r²SCAN-L gives tetragonal Cd2Hg2ZnS5 (I-4m2) a harmonic mean of the directional hole effective masses of 0.240 m_0.
DFT-PBEsol predicts that triclinic AuAsTe (P-1) has a Debye temperature from elastic constants of 152.7 K.
DFT-r2SCAN predicts that orthorhombic Sr6TiMnSn2O14 (Amm2) (remark: doubtful: the cell and its end members may not have kept one structure) has a mixing energy relative to Sr3MnSnO7 and Sr3TiSnO7 in the I4mm structure of -7.274 meV atom⁻¹.
MS-B86bl gives gold substituting for rhodium (AuRh) in cubic Nb6MnRh (Pm-3) (1 in 4) (remark: doubtful: it includes the strain energy of another functional's geometry) a substitution energy of 0.41 eV.
DFT-PBEsol predicts that tetragonal MgCd4S3Te2 (I-4m2) has a calculated largest spacing between adjacent energy levels near the Fermi level of 0.855 eV and a calculated HOMO-LUMO gap of 0.855 eV.
optB86b-vdW gives a (100)-oriented tetragonal Ti2Al3 surface (I4/mmm) (8.3 Å film) a WF of 3.81 eV.
DFT-HSE06 gives a (110)-oriented tetragonal Ta2MoGa surface (P4/mmm) (4.7 Å film) a calculated energy gap of 0.00 eV.
r²SCAN+SOC predicts that a (110)-oriented cubic TiW3 surface (Fm-3m) (11.1 Å film) has a mean density of states in a window of roughly ±0.2 eV centred on E_F of 0.869 states/eV per atom.
DFT-HSE06 gives neutral vanadium on the iridium site in hexagonal V2IrC (P6_3/mmc) (32-atom cell) a mean density of states in a window of roughly ±0.4 eV centred on E_F of 0.447 states/eV per atom.
DFT-HSE06 gives monoclinic Cu2CdSnS3Se (Cm) (remark: doubtful) a calculated largest spacing between adjacent energy levels near the Fermi level of 1.005 eV.
DFT-HSE06 predicts that monoclinic La2C2O (C2/c) (remark: doubtful: it includes the strain energy of another functional's geometry) has an enthalpy of formation of -1.28 eV per atom.
DFT-HSE06 gives a (110)-oriented tetragonal CdSn4Se5 surface (I4/m) (13.2 Å film) an EA of 3.55 eV.